Q: What does DFT-r2SCAN give for Ga3AlP2As2 [Pm]?
A: The average electron effective mass is 0.14 m_e.

Task: estimate the DFT-r2SCAN result for MgCd2Hf3N6 [P31m].
Answer: average electron effective mass 0.30 m_e

Q: What does DFT-r2SCAN give for RbMgMnCl6 [C2] (remark: doubtful)?
A: The average electron effective mass is 5.40 m_e.

Q: What does HLE16 give for a sheet of α-MgCl2 [R-3m] (2 layers)?
A: The average electron effective mass is 0.53 m_e.